{"compound": "bromellite (BeO)", "system": "silicon on the beryllium site, neutral", "method": "HSE06 (partly with r²SCAN force constants) + T-matrix", "remark": "not checked against measurements", "lowest resonance frequency in phonon scattering from the phase shifts, including broad resonances [THz]": 3.4}